Calculated properties

When ordered Na0.5Li0.5WNF4 [P1] is calculated with PBEsol, on the structure from r2SCAN, of the electrons alone, at long wavelengths, the PBEsol refractive index is 1.660 and the PBEsol-calculated refractive-index anisotropy Δn is 0.395.
When calcium peroxide (CaO2) [I4/mmm] is calculated with PBEsol, on the structure from HSE06, of the electrons alone, at long wavelengths, the PBEsol refractive index is 1.847 and the PBEsol-calculated refractive-index anisotropy Δn is 0.005. In experiments on it, the refractive index is 1.895 (tetragonal, at 589 nm).
When RbPd2Se3 [R-3m] is calculated with PBEsol, on the structure from r2SCAN+rVV10, of the electrons alone, the PBEsol refractive index is 3.460 and the PBEsol-calculated refractive-index anisotropy Δn is 1.542.